Simulation summary

Formula & Theory & Remark & Reaction energy (each species adsorbed separately) [eV] \\
\hline
surface reaction CH$_{3}$C(CH)CH$_{2}$_ads → CH$_{3}$C(CH)CH_ads + H_ads on single-crystal Mo(110) & optB88-vdW//rev-vdW-DF2 & not checked against measurements & -0.43 \\
dissociation of adsorbed cyclo[C(CC)CHCHC(CH)CHCH] into cyclo[C(C)CHCHC(CC)CHCH]* and H* on Ru(0001) & r2SCAN+rVV10//rev-vdW-DF2 & not checked against measurements & -0.22 \\